{"compound": "NiPd", "space_group": "No. 12", "method": "PBEsol", "total magnetic moment per atom [Bohr magnetons per atom]": 0.52}
{"compound": "FeO3Tl", "space_group": "No. 148", "method": "r2SCAN", "remark": "not the ground state", "total magnetic moment per atom [Bohr magnetons per atom]": 0.57}
{"compound": "MgNi5", "space_group": "No. 65", "method": "r2SCAN+rVV10", "total magnetic moment per atom [Bohr magnetons per atom]": 0.45}
{"compound": "Co4Rh", "space_group": "No. 166", "method": "optB88-vdW", "total magnetic moment per atom [Bohr magnetons per atom]": 1.42}
{"compound": "NiC4N2H8O4", "space_group": "No. 12", "system": "2D form, layer count 1", "method": "rVV10", "total magnetic moment per atom [Bohr magnetons per atom]": 0.11}
{"compound": "BCo2Ni", "space_group": "No. 82", "system": "(100) surface, 8.4 Å thick film", "method": "r2SCAN", "total magnetic moment per atom [Bohr magnetons per atom]": 0.91}
{"compound": "ClErO3Se", "space_group": "No. 62", "method": "TASK", "total magnetic moment per atom [Bohr magnetons per atom]": 0.50}
{"compound": "Pd13Ni2", "space_group": "P-1", "method": "PBEsol", "total magnetic moment per atom [Bohr magnetons per atom]": 0.41}
{"compound": "Fe4Ni", "space_group": "No. 166", "system": "(0001) surface, 10.0 Å thick film", "method": "r2SCAN", "total magnetic moment per atom [Bohr magnetons per atom]": 2.46}
{"compound": "IrTi2V", "space_group": "No. 225", "method": "SOGGA11", "total magnetic moment per atom [Bohr magnetons per atom]": 0.06}
{"compound": "Mn2Fe2PdNi5", "space_group": "Pmmm", "method": "LDA", "total magnetic moment per atom [Bohr magnetons per atom]": 1.25}
{"compound": "Co5Pd3", "space_group": "No. 156", "system": "(11-20) surface, 6.5 Å thick film", "method": "HSE06", "remark": "doubtful: the run may have ended in a false, metastable or unconverged electronic or spin state", "total magnetic moment per atom [Bohr magnetons per atom]": 1.40}
{"compound": "Mn2Pt6Ni", "space_group": "Fmmm", "method": "LDA", "remark": "not the ground state", "total magnetic moment per atom [Bohr magnetons per atom]": 0.88}
{"compound": "AlIr4", "system": "(100)-cut slab, approximately 9 Å thick, {310} in cubic notation, with cobalt replacing the outermost iridium", "method": "BEEF-vdW", "total magnetic moment per atom [Bohr magnetons per atom]": 0.31}
{"compound": "CeRh2Sn2", "space_group": "No. 129", "method": "HSE06", "total magnetic moment per atom [Bohr magnetons per atom]": 0.20}
{"compound": "CoPt4", "space_group": "R-3m", "method": "PBEsol", "total magnetic moment per atom [Bohr magnetons per atom]": 0.54}
{"compound": "CrO3Sr2", "space_group": "No. 71", "method": "r2SCAN", "total magnetic moment per atom [Bohr magnetons per atom]": 0.67}
{"compound": "Co5Pt4", "system": "(110) film, about 11 Å thick ({100} on the underlying cubic axes)", "method": "HSE06", "total magnetic moment per atom [Bohr magnetons per atom]": 1.36}
{"compound": "CoCrP", "space_group": "No. 62", "system": "(001) surface, 13.1 Å thick film", "method": "TM", "total magnetic moment per atom [Bohr magnetons per atom]": 0.63}
{"compound": "Rh2Ti", "system": "(010)-cut slab, approximately 8 Å thick, with Co on the outermost Rh sites", "method": "PBEsol", "total magnetic moment per atom [Bohr magnetons per atom]": 0.27}
{"compound": "Y2MnAsO8", "space_group": "I-4m2", "system": "(100) surface, 7.1 Å film", "method": "optPBE-vdW", "total magnetic moment per atom [Bohr magnetons per atom]": 0.17}
{"compound": "CoNi4Sc5", "space_group": "No. 123", "system": "(110) surface, 4.4 Å thick film", "method": "HISS", "total magnetic moment per atom [Bohr magnetons per atom]": 0.06}
{"compound": "NdBr3", "space_group": "Cmcm", "system": "sheet, 1 layer", "method": "HSE06+D3(BJ)", "total magnetic moment per atom [Bohr magnetons per atom]": 0.75}
{"compound": "AlMnNiRu", "space_group": "No. 216", "system": "(110) surface, 8.2 Å thick film", "method": "PBEsol", "total magnetic moment per atom [Bohr magnetons per atom]": 0.87}
{"compound": "CoCu3Ni4", "space_group": "No. 156", "system": "(11-20) surface, 3.7 Å thick film", "method": "HSE06", "total magnetic moment per atom [Bohr magnetons per atom]": 0.70}
{"compound": "Pd8Te", "system": "(110)-cut slab, approximately 12 Å thick, with Ni on the outermost Pd sites", "method": "r2SCAN", "total magnetic moment per atom [Bohr magnetons per atom]": 0.19}
{"compound": "BaCo4P4Y", "space_group": "No. 123", "system": "(101) surface, 3.5 Å thick film", "method": "TASK", "remark": "doubtful", "total magnetic moment per atom [Bohr magnetons per atom]": 0.37}
{"compound": "AlFeHfRh", "space_group": "No. 216", "system": "(110) surface, 10.8 Å thick film", "method": "LDA", "total magnetic moment per atom [Bohr magnetons per atom]": 0.14}
{"compound": "Eu", "space_group": "P63/mmc", "system": "(10-10) surface, 9.9 Å film", "method": "r2SCAN", "total magnetic moment per atom [Bohr magnetons per atom]": 8.12}
{"compound": "CoFe2Ni", "space_group": "No. 47", "system": "(110) surface, 8.1 Å thick film", "method": "r2SCAN", "total magnetic moment per atom [Bohr magnetons per atom]": 2.02}
{"compound": "Mo2Se5TeV", "space_group": "No. 8", "system": "2D form, layer count 1", "method": "r2SCAN", "total magnetic moment per atom [Bohr magnetons per atom]": 0.11}
{"compound": "CoCrP2", "space_group": "No. 11", "system": "(010) surface, 6.1 Å thick film", "method": "HSE06", "total magnetic moment per atom [Bohr magnetons per atom]": 0.57}